compound; symmetry; case; method; remark; surface energy [J/m2]
Ba2MnO4; I4/mmm; (001) surface, 13.1 Å film; HSE03; "not the ground state; doubtful: it includes the strain energy of another functional's geometry"; 0.3
Ir2Rh; No. 71; (001) facet, film 12.1 angstroms in thickness; PET-OMAD-S (machine-learned potential); -; 3.3